Simulation summary

formula, case, method, remark, quadrupole coupling C_Q of ¹¹⁵In [MHz]
"indium zinc oxide (amorphous, 1 In per 2 Zn)", "In atom (bonded to 5 O; to 6 O without the defect; 2.32 Å from the defect) at an O vacancy holding one H (charge +1; as H on metal; the missing O was bonded to 1 In and 3 Zn; nearest metals Zn at 1.9 Å, Zn at 2.0 Å, In at 2.3 Å, Zn at 2.6 Å and Zn at 3.4 Å)", HSE06 on r2SCAN geometries, "such values missed their lab check, which had only other elements; a learned potential made the glass", 313